DFT results

CH3CH* → CH3* + CH* on Si-terminated CoSi2(111) by harmonic transition-state theory on optB88-vdW//rev-vdW-DF2 (remark: the same calculation in rev-vdW-DF2 missed its lab check on barriers) -> log10 of the forward rate constant in s⁻¹ (200 °C) -8.1, log10 of the forward rate constant in s⁻¹ (300 °C) -4.3, log10 of the forward rate constant in s⁻¹ (400 °C) -1.7, log10 of the backward rate constant in s⁻¹ (300 °C, per site at unit coverages) 0.8
amorphous InGaZnO4 (a-InGaZnO4), O atom (bonded to 1 In and 2 Ga; 3.63 Å from the defect) at interstitial H (charge +1; as a hydroxyl; nearest metals Ga at 2.5 Å, In at 2.6 Å, In at 2.8 Å, Zn at 2.8 Å and Ga at 2.8 Å) by r2SCAN (remark: such values missed their lab check; a learned potential made the glass) -> quadrupole coupling C_Q of ¹⁷O -4.47 MHz, field-gradient asymmetry η 0.69